* Si₀.₅Ge₀.₅(100)-(2×1), with one F on each dimer atom, etch step (*Ge)2(*SiF)GeF → the surface without it + GeF2(g) (GeF2 leaving, with its neighbour's F), 1.22 nm² cell: HSE06-D3(BJ)//r2SCAN+rVV10 (remark: not checked against measurements; for the first to leave a perfect terrace; one random arrangement of the alloy) ΔEr for forming the adsorbed products, before they desorb 3.79 eV
* amorphous SiO₂ surface bearing 4.1 OH groups per nm², reaction O-H* + O-InMe2* → (O)2InMe* + CH4 (later ligand exchange; following O-H* + InMe3 → O-InMe2* + CH4; the grafted In is bonded to one O of the surface), 1.45 nm² cell: ωB97M-V//r2SCAN+rVV10 with a CCSD(T) cluster correction (remark: not checked against measurements; one patch of a glass that a learned potential made) reaction energy ΔEr to the isolated products -0.15 eV, reaction energy, final state = products on the surface before desorption -0.02 eV
* H loss from CH₂NH₂* to give CHNH₂* and H* on Si-terminated C49-TiSi₂(021) (a axis shortest, b axis longest): r2SCAN+rVV10//rev-vdW-DF2 (remark: not checked against measurements) reaction energy with each species adsorbed separately 0.48 eV
* a-SiC:H with 42 at.% H (modeled as Si₄₀C₄₄H₆₀), reaction Si-C + HF → Si-F + H-C of one molecule with one Si-C bond, at one 1.9 Å bond picked for a low transition state, with the attacked Si bonded to 4 C, and the leaving C to 4 Si at angles of 84°, 104° and 136° to the bond: rev-vdW-DF2 on r2SCAN+rVV10 geometries (remark: the same calculation in r2SCAN+rVV10 missed its lab check on reaction energies; the glass is a bond-switching model) net reaction energy E_rxn (reference: molecule in vacuum and empty glass matrix, negative values favorable) -0.93 eV
* dissociation step *HCOOH → *HCO + *OH on the (0001) facet of Co: optB88-vdW//rev-vdW-DF2 (remark: not checked against measurements) reaction energy with each species adsorbed separately -0.36 eV
* the reaction SiH2CH3* → SiHCH3* + H* on Ru/Si-terminated CsCl-type RuSi(110): optB88-vdW//rev-vdW-DF2 (remark: not checked against measurements) reaction energy with each species adsorbed separately 0.32 eV
* otherwise pristine Si(001)-2×1 surface except for one C atom located just underneath the site, reaction H* + H* → H2(g) (recombinative desorption) at the two atoms of one dimer (Si-H and Si-H), 2.36 nm² cell: rev-vdW-DF2//r2SCAN+rVV10 (remark: not checked against measurements) reaction energy ΔEr to the isolated products 1.99 eV, reaction energy, final state = products on the surface before desorption 1.92 eV, desorption energy of the volatile product 0.07 eV
* Cu₂O(100) with bridging OH at an areal density of 5.6/nm², standing in for copper's native oxide, reaction O-H* + AlMe3 → O-AlMe2* + CH4 (AlMe3 = trimethylaluminium), 1.43 nm² cell: HSE06-D3(BJ)//r2SCAN+rVV10 (remark: not checked against measurements) reaction energy from the separated reactants to the adsorbed products -2.37 eV, reaction energy to the fully separated products, referenced to the separated reactants -2.06 eV, E(separated products) − E(separated reactants), with the surface annealed -2.34 eV, ΔE_des (gaseous product) 0.31 eV
* amorphous MoO₃ slab with a surface OH density of 4.1 per nm², modeling the native oxide on molybdenum, reaction O-H* + MoCp2H2 → O-MoH2(C5H5)* + CpH (MoCp2H2 = bis(cyclopentadienyl)dihydridomolybdenum), 1.46 nm² cell: HSE06-D3(BJ)//r2SCAN+rVV10 (remark: not checked against measurements; one patch of a glass that a learned potential made) reaction energy to the fully separated products, referenced to the separated reactants -0.60 eV, E(separated products) − E(separated reactants), with the surface annealed -0.68 eV
* dissociation of adsorbed Hf(N(CH₃)₂)4 into adsorbed Hf(N(CH₃)₂)3 and N(CH₃)₂ on Hf/N-terminated HfN(100): rev-vdW-DF2 (remark: this method puts whole depositions too far uphill; the program warned about an electronic state) reaction energy with each species adsorbed separately -0.15 eV
* dissociation step *Mo(CH₃)Cl₃ → *MoCl₃ + *CH₃ on the (111) facet of Mo: RPBE//rev-vdW-DF2 (remark: this method puts whole depositions too far uphill) reaction energy with each species adsorbed separately -0.97 eV
* the reaction Rh(CH3CH(CH2)CH3)Cl2* → RhCl2* + CH3CH(CH2)CH3* on Al/Rh-terminated RhAl(110): r2SCAN+rVV10//rev-vdW-DF2 (remark: this method puts whole depositions too far uphill) reaction energy with each species adsorbed separately -0.17 eV
* fluorinated α-Al₂O₃ (0001) surface with an F coverage of 15.3 nm⁻², ligand transfer F* + SiHCl(CH3)2 → Cl* + SiHF(CH3)2, which hands Cl to a top Al atom (originally bonded to 3 O and 3 F), 1.37 nm² cell: HSE06-D3(BJ)//r2SCAN+rVV10 (remark: not checked against measurements; a surface atom is also pulled from its site) final-state energy before desorption, relative to the separated reactants 1.49 eV
* surface reaction CHCC_ads → CH_ads + C2_ads at the Al/Ni-terminated (110) surface of NiAl: rev-vdW-DF2 (remark: not checked against measurements) reaction energy with each species adsorbed separately 0.08 eV
* Ru(0001) whose terrace holds 4.0 F atoms per nm², etch step *RuF3 + *F → RuF4(g) (the Ru is an adatom, and takes F from the terrace), 1.01 nm² cell: r2SCAN+rVV10 (remark: not checked against measurements; a structure isn't fully relaxed) ΔEr for forming the adsorbed products, before they desorb 0.48 eV, reaction energy, final state the adsorbed product in its most stable form found 0.28 eV
* H transfer from adsorbed SiH₂I to the Mo/Si-terminated tetragonal MoSi₂(110) surface to give SiHI* and H*: r2SCAN+rVV10//rev-vdW-DF2 (remark: not checked against measurements) reaction energy with each species adsorbed separately 0.21 eV